Bi atom occupying an Ta site in amorphous Ta<sub>75</sub>Si<sub>25</sub>, avg. over sites / r²SCAN (remark: a learned potential made the glass) / Bader charge of Bi -0.57 e / Bader volume of Bi 22.3 Å³ / magnetic moment of Bi 0 μB / distance from Bi to its nearest atom 2.67 Å
Rh(chd) adsorbed on Rh(100), chd: 1,3-cyclohexadiene / optB88-vdW//rev-vdW-DF2 (remark: the same calculation in rev-vdW-DF2 missed its lab check) / formation energy (against Rh(s), CH4(g) and H2(g)) 4.79 eV